DFT results

[rVV10] Bi4BaO6Br2 [I4/mmm], neutral missing O atom (next to 4 Bi), 26 atoms/cell: near-Fermi-level density of states (DOS, window half-width ≈ 0.4 eV) = 0.281 states/eV per atom
[optB88-vdW] W7Ti [P4/mmm]: near-Fermi-level density of states (DOS, window half-width ≈ 0.4 eV) = 0.437 states/eV per atom
[GGA-PBEsol] MnFeCo4Pd2Ni8 [Fmmm]: near-Fermi-level density of states (DOS, window half-width ≈ 0.4 eV) = 1.260 states/eV per atom, spin polarisation in the vicinity of the Fermi level = -47.34 %, largest local spin magnetic moment μ_spin = 2.848 μB, energy relative to the composition-weighted average of FeCo2PdNi4 and MnCo2PdNi4 in their Pmmm forms = -1.016 meV atom⁻¹
[HSE] BiSn3Rh4Sr2 [P-4m2], neutral missing Sr atom, 30 atoms/cell: near-Fermi-level density of states (DOS, window half-width ≈ 0.4 eV) = 0.417 states/eV per atom
[GGA-PBEsol] CoPdGe [P-62m], neutral missing Ge atom (next to 3 Co, 2 Ge and 6 Pd), 27 atoms/cell (remark: not the ground state): near-Fermi-level density of states (DOS, window half-width ≈ 0.4 eV) = 1.211 states/eV per atom, spin polarisation in the vicinity of the Fermi level = -55.79 %, largest local spin magnetic moment μ_spin = 1.347 μB
[LDA] Al3Np [Pm-3m], Zr-on-Np substitution, 1-in-8 replacement (remark: not the ground state): near-Fermi-level density of states (DOS, window half-width ≈ 0.4 eV) = 1.497 states/eV per atom, spin polarisation in the vicinity of the Fermi level = 63.53 %, net spin magnetisation per cell = 26.5 μB, largest local spin magnetic moment μ_spin = 3.266 μB
[GGA-PBEsol] D03 GaFe3 [Fm-3m], Ru-on-Fe substitution (next to 8 Fe), 1-in-24 replacement: near-Fermi-level density of states (DOS, window half-width ≈ 0.4 eV) = 1.016 states/eV per atom, spin polarisation in the vicinity of the Fermi level = -23.56 %, net spin magnetisation per cell = 46.33 μB, largest local spin magnetic moment μ_spin = 2.465 μB
[GGA-PBEsol] Rh2SrB2 [Fddd], Ta-on-Sr substitution, 1-in-8 replacement: near-Fermi-level density of states (DOS, window half-width ≈ 0.4 eV) = 0.359 states/eV per atom